First-principles data

| Compound | Space group | System | Functional | Remark | Result |
|---|---|---|---|---|---|
| amorphous oxide of In and Ga in the atomic ratio 1:1 | - | O atom (bonded to 2 In and 1 Ga; 3.05 Å from the defect) at an O vacancy (charge 0; the missing O was bonded to 1 In and 2 Ga; nearest metals Ga at 1.5 Å, In at 1.6 Å, Ga at 2.6 Å, Ga at 3.3 Å and In at 3.4 Å) | HSE06 on r2SCAN geometries | such values missed their lab check; a learned potential made the glass | ¹⁷O NMR quadrupolar coupling parameter C_Q 5.11 MHz |
| zinc-blende AlAs | F-43m, No. 216 | arsenic vacancy (VAs), net spin 0 μB at charge +1 and 1 μB at charge 0 | r2SCAN | one charge is never the lowest (negative U); such energies were too low in their lab check | vertical emission energy for radiative capture of an electron by the defect in charge state +1 0.20 eV; vertical defect-to-conduction-band transition energy, initial charge 0 1.22 eV; photon energy of vertical emission on hole capture at charge 0, if radiative 0.59 eV; vertical hole photoionization energy of the defect in charge state +1 1.61 eV |
| (2×1) phase of H-capped Si(001) | - | reaction Ga(CH3)3(g) + H* → Ga(CH3)2* + CH4(g) (exchange with a surface group; the two bonds swap partners) at a surface Ge atom next to Ge, 2.36 nm² cell | HSE06-D3(BJ)//r2SCAN+rVV10 with a ωB97M-V cluster correction | not checked against measurements | barrier height ΔE‡ referenced to the adsorbed reactant state 1.15 eV; TS energy relative to isolated reactants 0.66 eV; reverse activation energy relative to the adsorbed products 2.00 eV; overall barrier Eb (biggest climb from any state to a downstream state, up to and including desorption) 1.15 eV |
| alpha-quartz GeO2 | - | aluminum–hydrogen defect pair (Al_Ge–H_i), charge 0, C1 symmetry, local vibrational mode: the 3rd highest of 6, in a phonon gap | PBEsol at r2SCAN's lattice | its lab check passed, but had no case like this | wave number within the harmonic approximation 692 1/cm |